Simulation summary

Hf4Y2BaSe12 (C2/m, no. 12) / r2SCAN+rVV10 / bulk modulus: 34 GPa
BAs3N (P1, no. 1) / DFT-r2SCAN / volume: 22.7 Å³ per atom